{"compound": "Si vacancy with added H near the interface of nitrided SiO2 on 4H-SiC(11-20)", "system": "4H-SiC side, 2.2 Å from interface no. 1", "method": "TASK", "remark": "one site in one model; a broken-symmetry spin state; the same calculation in HSE06 missed its lab check", "thermodynamic transition level ε(0/-1) relative to the 4H-SiC valence band maximum [eV]": 1.02}
{"compound": "aqueous oxidation of the Si-P bond of Si(OH)3-PH2 (a cluster model of phosphorus-doped silicon) by peracetic acid", "system": "extra explicit H2O: 3, etchant: 1 mol/L, reaction type: multistep oxidation", "method": "LC-ωPBE-D3(BJ)/SMD//B3LYP-D4", "remark": "this method missed its lab check", "G(reactant complex) − G(separated reactants) at 25 °C [kJ/mol]": 21.4, "Gibbs energy of the first transition state relative to the separated reactants (P-O forms, O-O breaks and H transfer, 25 °C) [kJ/mol]": 105.9, "Gibbs energy of the first intermediate relative to the separated reactants (with the bond whole after the oxidant has split, 25 °C) [kJ/mol]": -322.7, "Gibbs free energy change ΔG on going from the separated reactants to the second TS (Si–O bond formation) at 25 °C [kJ/mol]": -294.1, "Gibbs energy of the second intermediate relative to the separated reactants (adduct after the oxidant has split, 25 °C) [kJ/mol]": -311.7, "Gibbs free energy change from the separated reactants to the product complex at 25 °C [kJ/mol]": -416.9}
{"compound": "Pca2_1 Hf0.5Zr0.5O2 (001) slab in vacuum (6 cation layers)", "system": "c is the polar axis, cation planes alternate between Hf and Zr, top and bottom surfaces each gain 2 NH3 per cell (26 Å²), face names follow the as-cut polarization", "method": "LDA on r2SCAN+rVV10 geometries", "remark": "not checked against measurements; the film left that phase as it relaxed, and what it became depends on the search; sensitive to the arrangement of H", "E_vac at the face with positive polarisation charge referenced to E_vac at the face with negative polarisation charge [eV]": -0.01}
{"compound": "reaction TiF4* → TiF3* + F* on Al-terminated γ-TiAl(110) precovered with 6.6 C2H5 per nm²", "system": "in-plane cell area 1.37 nm²", "method": "RPBE//rev-vdW-DF2", "remark": "the surface itself rearranges; the layer rearranges into a higher form than its reference, and a lower one may exist; may include a further rebuilding of the surface", "TS energy shift, covered minus clean surface, gas-referenced [eV]": 2.13}
{"compound": "molybdenum interstitial in amorphous Ta3N5", "system": "energetically preferred site of each cell, arithmetic mean over cells", "method": "r²SCAN", "remark": "not checked against measurements; a learned potential made the glass", "(4+/6+) charge transition level above the VBM [eV]": 1.11, "(2+/4+) charge transition level above the VBM [eV]": 1.22}
{"compound": "outward migration of oxygen at Rh(111)", "system": "weakest-bound of 3 O adatoms per supercell (5.3 atoms/nm²), from its preferred site 2.15 to 4.3 Å below the surface to its preferred subsurface site in the top 2.15 Å, others still adsorbed", "method": "RPBE on rescaled rev-vdW-DF2 geometries", "remark": "not checked against measurements; not the effective barrier, as the route passes a lower minimum that would trap the atom", "saddle-point energy relative to the initial site, ZPE not included [eV]": 1.45}
{"compound": "surface reaction Si2H6(a) → SiH3SiH2(a) + H(a) on the Si termination of NbSi2(10-12) in the presence of 13.7 preadsorbed Si atoms per nm²", "system": "in-plane cell area 1.53 nm²", "method": "rev-vdW-DF2", "remark": "this method missed its lab check on clean surfaces' barriers; the layer has a lower arrangement that the search missed; it binds differently on the clean surface", "TS energy shift, covered minus clean surface, gas-referenced [eV]": 1.13}
{"compound": "zinc interstitial in amorphous HfO2", "system": "energetically preferred site of each cell, arithmetic mean over cells", "method": "r²SCAN", "remark": "not checked against measurements; a learned potential made the glass; charge or spin leaves the guest in some cells; a charge between them is left out, as it didn't stay on the guest", "(0/2+) charge transition level above the VBM [eV]": 3.26}